{"compound": "BH2OH* on W(110)", "method": "r2SCAN+rVV10//rev-vdW-DF2", "remark": "the same calculation in rev-vdW-DF2 missed its lab check", "adsorption energy (negative if bound) [eV]": -2.71, "formation energy (against BH3(g), H2O(g) and H2(g)) [eV]": -4.12}
{"compound": "tetragonal (P42/nmc) ZrO2 with V on 12.5% of the cation sites and N on 6.25% of the anion sites", "system": "stress-free, one quasi-random Zr28V4O60N4 cell", "method": "r2SCAN", "remark": "not checked against measurements; the tetragonal cell is distorted, and is tetragonal only on average", "shortest edge of the pseudocubic cell [Å]": 5.065, "middle edge of the pseudocubic cell [Å]": 5.071, "longest edge of the pseudocubic cell [Å]": 5.284}
{"compound": "the aqueous cleavage of the Y-O bond of Y(OH)F(H2O)-OY(OH)2(H2O) (a cluster model of Y2O3) by OH⁻", "system": "3 further explicit waters, etchant at 1 mol/L, hydrolysis", "method": "ωB97M-V/SMD//B3LYP-D4", "remark": "this method missed its lab check; the change with temperature is unreliable; the metal has fewer neighbors than in many solids, so may react far more easily than its film; the metal may hold too few waters; ωB97M-V's barriers on metals are below measured ones; forms with a further bridge, which can be much lower, were left out", "Gibbs energy barrier at 80 °C (largest rise from the reactants or any minimum reached first) [kJ/mol]": 43.1, "log10 of the Eyring rate per bond in s⁻¹ (80 °C, 1 mol/L of etchant)": 6.5}
{"compound": "CH3NH(a) → CH3(a) + NH(a), TiN(100), N/Ti termination", "method": "rev-vdW-DF2", "remark": "this method missed its lab check", "activation barrier from the adsorbed reactant [eV]": 2.46}